{"compound": "LaPdIn2", "space_group": "Cmcm", "system": "r2SCAN cell and atomic positions, with b > c > a", "method": "HSE", "G/A (ballistic) across (111) [×10¹⁵ S/m²]": 0.419}
{"compound": "bare Rh(111)", "system": "F atom (bonded to W, and to Rh of the surface; one of 3 alike) of intact adsorbed WF6, coverage 1.01 per nm²", "method": "r2SCAN ΔSCF on r2SCAN+rVV10 geometries", "remark": "its lab check passed, but had no case like this", "F 1s binding energy (referenced to the Fermi level, calibrated to one measured line) [eV]": 683.40}
{"compound": "Si-O hydrolysis step in acidic wet etching of SiO2 (modeled by the Si(OSiH3)2Cl-OSiH3 cluster) with aqueous H3O⁺", "system": "with 3 extra explicit solvent waters and 1 molar etchant, a second alternative (associative) to the lowest-lying pathway found", "method": "ωB97M-V/C-PCM//B3LYP-D4", "remark": "this method missed its lab check; probably too high, as the hydronium must stay beside the bond", "Gibbs free energy of activation ΔG‡ at 25 °C for the greatest climb from the reactants or any previously reached minimum [kJ/mol]": 133.5}
{"compound": "atomic N adsorbed on Mo(110)", "method": "optB88-vdW//rev-vdW-DF2", "remark": "the same calculation in rev-vdW-DF2 missed its lab check", "formation energy w.r.t. NH3(g) + H2(g) [eV]": -1.01}
{"compound": "gaseous OsI2⁺", "system": "sextet, cation of: osmium diiodide", "method": "ωB97X-D3(BJ)", "harmonic frequency ω_1 (of 3 modes, lowest first) [1/cm]": 43, "harmonic frequency ω_2 (of 3 modes, lowest first) [1/cm]": 223, "harmonic frequency ω_3 (of 3 modes, lowest first) [1/cm]": 281}
{"compound": "intermediate of the gas-phase ligand exchange MoF6 + Al(N(CH3)2)3 → Mo(N(CH3)2)F5 + Al(N(CH3)2)2F", "system": "total spin 0, having both the existing and the new bonds", "method": "PW6B95-D3(BJ)//ωB97X-D3(BJ)", "remark": "not checked against measurements", "enthalpy minus the summed enthalpies of the isolated reactants, all at 298 K [kJ/mol]": -152.7}
{"compound": "Hf0.5Zr0.5O2:Al,F (P21/c monoclinic) with 3.12% cation-site Al and 1.56% anion-site F", "system": "fully relaxed Zr16Hf15AlO63F supercell, one special quasi-random structure", "method": "r2SCAN+rVV10", "remark": "not checked against measurements", "energy referenced to the polar Pca21 structure [meV per formula unit]": -36.7}
{"compound": "gaseous AlMe3(thf)", "system": "name: trimethyl(tetrahydrofuran)aluminium", "method": "ωB97M-V without VV10//ωB97X-D3(BJ)", "remark": "not checked against measurements", "mean electronic polarisability at zero frequency [Å^3]": 17.3}
{"compound": "α-Al2O3", "system": "Si_{Al} defect, charge 0, spin 1/2, about C3 symmetry, nucleus: O with 3 Al at 1.80 to 1.92 Å, 2.32 Å from the atom with the most spin, mean of 3 alike", "method": "HSE", "remark": "this charge is never the stable one", "smallest-magnitude principal value of the ¹⁷O hyperfine tensor [MHz]": -88.9, "principal component of A(¹⁷O) with the second-largest magnitude [MHz]": -89.0, "oxygen-17 hyperfine interaction tensor eigenvalue farthest from zero [MHz]": -126, "core-polarization contribution to the ¹⁷O isotropic hyperfine coupling constant [MHz]": 8.42}
{"compound": "β-Si3N4", "system": "Sn_{Si} defect, defect charge -2, off-center Sn resembling an interstitial next to a vacancy, scattering by free carriers excluded, mean over crystal directions", "method": "r2SCAN + T-matrix and Boltzmann transport", "remark": "this method missed its lab check on dopants that give free carriers; the defect's scattering is probably a little low; this method makes the pure crystal's conductivity far too high; a defect's relative effect may be much too large", "number density of defects degrading the 300 K lattice thermal conductivity by 10% [cm^-3]": 2.4e+18, "number density of defects degrading the 300 K lattice thermal conductivity by 50% [cm^-3]": 3.4e+19}
{"compound": "polar orthorhombic (Pca21) ZrO2 with Er on 6.25% of the cation sites and compensating vacancies on 1.56% of the O sites", "system": "(001) film at +2% biaxial strain, one quasi-random Zr30Er2O63 cell, single domain, axis 1 the long one and 3 along the polarization as counted from fluorite", "method": "DFT-LDA", "remark": "not checked against measurements", "elastic stiffness C44 [GPa]": 78, "elastic stiffness C55 [GPa]": 70, "elastic stiffness C66 [GPa]": 98}
{"compound": "IrAl", "space_group": "Pm-3m", "system": "freestanding 0.75 nm (100) film, 5 atomic planes, top and bottom surfaces terminated by aluminum", "method": "RPBE on rescaled r2SCAN geometries", "remark": "not checked against measurements", "excess energy with respect to bulk at 0 K with metallic aluminum as the reference for surplus atoms [eV per atom]": 0.334, "excess energy per unit nominal surface area at 0 K with metallic aluminum as the reference for surplus atoms [J m-2]": 1.46}
{"compound": "gas-phase electron-impact dissociative ionization NbCl5(OH2) + e⁻ → H2O⁺ + NbCl5 + 2e⁻", "method": "r2SCAN-D4//ωB97X-D3(BJ)", "remark": "not checked against measurements", "Eth (thermochemical, 0 K) [eV]": 12.99}
{"compound": "isolated system of one neutral cobalt atom and one neutral tellurium atom", "system": "lowest-lying state found, taken as positive with the positive pole at Te", "method": "scalar-relativistic r2SCAN", "dipole moment at R = 1.3 Å [D]": 0.03, "dipole moment at R = 1.4 Å [D]": -0.97, "dipole moment at R = 1.5 Å [D]": -1.45, "dipole moment at R = 1.6 Å [D]": -1.80, "dipole moment at R = 1.8 Å [D]": -2.38, "dipole moment at R = 2 Å [D]": -2.97}
{"compound": "molecule of O2 occupying an interstice of the amorphous Ga2O3 network", "system": "at the edge of a void, where it stays an S = 1 O2 molecule at net charge 0, neither O attached to a metal, electron chemical potential at the CBM, O2 gas reservoir", "method": "DD-PBE0", "remark": "a learned potential made the glass; not checked against measurements, and a related check on crystals missed; without dispersion; one site in one model", "formation energy at charge 0 [eV]": 0.91, "formation energy at charge -1 [eV]": -1.09, "formation energy at charge -2 [eV]": -2.69}
{"compound": "Si40O40N18C10H14 model of amorphous SiOCN with 11 at.% hydrogen", "system": "reaction Si-C + H2 → Si-H + H-C of one molecule with one Si-C bond, at one 1.83 Å bond picked as typical, with the attacked Si bonded to 1 O, 1 N and 2 C, and the leaving C to 4 Si at angles of 105°, 107° and 117° to the bond", "method": "transition-state theory on r2SCAN+rVV10", "remark": "not checked against measurements; the glass is a bond-switching model; other bonds change too; may be several orders of magnitude too high; no tunnelling or back reaction", "log₁₀ of the elementary-step rate constant in s⁻¹ once the molecule has reached the bond, at 25 °C": -46.2, "log10(r/s⁻¹) for the per-bond rate r at 25 °C and an equilibrium gas pressure of 1 bar": -47.9}
{"compound": "H interstitial at the coincidence-site-lattice interface between RuAl(110) and N-terminated TiN(111)", "system": "most stable interstitial site, 1.64 nm² per solute atom, 13:21 coincidence of surface unit cells, 11.3° in-plane rotation, strain in TiN of 1.7% and -1.2%", "method": "r²SCAN", "remark": "not checked against measurements; an idealized interface, with no sites tried inside the TiN", "ΔE_seg (bulk interstitial reference in RuAl, negative = segregation favored) [eV]": -0.26}
{"compound": "otherwise H-covered Si(110)", "system": "reaction B2H6(g) → BH3* + BH3(g) (dissociative adsorption) at two bonded surface atoms (bare Si and bare Si), 1.25 nm² cell", "method": "HSE06-D3(BJ)//r2SCAN+rVV10", "remark": "r2SCAN+rVV10 missed its lab check on barriers; the products lie above the transition state; the saddle covers only part of the step", "ΔE‡ (from the adsorbed state) [eV]": 0.30, "transition state energy with respect to the isolated reactants [eV]": -0.12, "effective energy barrier including the desorption step (largest climb from any state to any later state) [eV]": 0.68}
{"compound": "the reaction 2 TaCl5(g) + 6 [Al(CH3)2Cl]2(g) → Ta2Al(s) + 11 Al(CH3)Cl2(g) + 13 CH3(g)", "method": "optB88-vdW//rev-vdW-DF2", "remark": "this method missed its lab check, putting depositions too far uphill", "ΔEel for the reaction [eV]": 28.52, "free energy of reaction, ΔGr, at 200 °C and a partial pressure of 1 bar for each gas [eV]": 15.09, "free energy of reaction, ΔGr, at 300 °C and a partial pressure of 1 bar for each gas [eV]": 12.63, "free energy of reaction, ΔGr, at 400 °C and a partial pressure of 1 bar for each gas [eV]": 10.20}
{"compound": "Si_Cu in a-Cu50Ta50", "system": "mean of the per-site values", "method": "PBEsol on r2SCAN geometries", "remark": "the same calculation in r2SCAN missed its lab check; a learned potential made the glass; only 2 sites gave a value; sites were chosen for an easy hop of the host's atom", "vacancy-mechanism activation energy referenced to Cu self-diffusion, ΔEm − Eb with Eb positive for attraction [eV]": -0.13}
{"compound": "Ru (0001), bare", "system": "(benzene)(1,3-cyclohexadiene)ruthenium adsorbed, in-plane cell area 1.01 nm², pressure of the gas 10 Pa", "method": "transition-state theory on rev-vdW-DF2//r2SCAN+rVV10", "remark": "this method missed its lab check on desorption; crowded by its periodic images; the adsorbed molecule has a nearly broken bond", "base-10 logarithm of the equilibrium fractional coverage of the intact adsorbate at 250 °C, without reactions": 0.0}
{"compound": "elementary step CoO(acac)* → CoO* + acac* over the Co(0001) slab", "system": "acac: acetylacetonate", "method": "rev-vdW-DF2", "remark": "this method puts whole depositions too far uphill", "reaction energy for separately adsorbed reactants and products [eV]": 0.41}
{"compound": "zinc-blende GaAs", "space_group": "F-43m", "system": "P_{Ga} defect, total spin moment of 0 μB in the +2 charge state and 1 μB in the +1 charge state", "method": "HSE", "remark": "such values missed their lab check", "emission linewidth at 0 K for electron capture by the +2 charge state [eV]": 0.14, "photoluminescence linewidth at 0 K for recombination of a valence-band hole with the defect in charge state +1 [eV]": 0.14}
{"compound": "wurtzite GaN with Lu on 8.33% of the cation sites", "system": "(0001) film at +3% biaxial strain, one quasi-random Ga44Lu4N48 cell, single domain", "method": "r2SCAN+rVV10", "remark": "not checked against measurements", "e33 [C/m²]": 1.55, "e31 [C/m²]": -0.25, "e15 [C/m²]": -0.13, "e31,f [C/m²]": -0.76}